Calculations on SrLaAgS2Te (Cmcm) with GW (G0W0 from PBEsol) yield a calculated max. energy gap near EF of 1.977 eV and a calculated E_gap (HOMO-LUMO) of 1.977 eV.

With r2SCAN+rVV10, we obtain for Sn substituting for Sb (site 3 of 4) in Na3InSb2 (P21/c) (1 in 16) a calculated max. energy gap near EF of 0.303 eV and a calculated E_gap (HOMO-LUMO) of 0.000 eV.

Calculations on a neutral As vacancy in HfAsO4F (C2/m) (28-atom cell) with WC (remark: doubtful) yield a calculated max. energy gap near EF of 1.618 eV.

With r²SCAN, we obtain for a neutral Cu interstitial in Cs2CaCd2S4 (C2/m) (36-atom cell) a calculated max. energy gap near EF of 1.674 eV and a calculated E_gap (HOMO-LUMO) of 0.000 eV.

Calculations on W substituting for Ag in AgNCO (P21/m) (1 in 8) with CAM-B3LYP yield a calculated max. energy gap near EF of 4.394 eV, a calculated E_gap (HOMO-LUMO) of 4.394 eV, a total spin magnetic moment of the cell of 5 Bohr magnetons and a highest spin moment of any atom of 2.301 Bohr magnetons.

With HSE06, we obtain for half-Heusler TiPtGe a calculated max. energy gap near EF of 1.675 eV and a calculated E_gap (HOMO-LUMO) of 1.675 eV.

Calculations on Co at the Si position (Co_Si) in sinoite (disilicon dinitride oxide) (1 in 16) with r2SCAN+rVV10 yield a calculated max. energy gap near EF of 3.139 eV and a calculated E_gap (HOMO-LUMO) of 0.887 eV.

With HSE06, we obtain for MgCd₃Se₂Te₂ (Cmm2, no. 35) a calculated max. energy gap near EF of 1.714 eV and a calculated E_gap (HOMO-LUMO) of 1.714 eV.